[r2SCAN (VASP)] Au in Fm-3m, cubic, Pt_Au at the (111) CTB (remark: this method missed its lab check): Δγ per 1% of sites (dilute random solution estimate) = 1.3 mJ/m²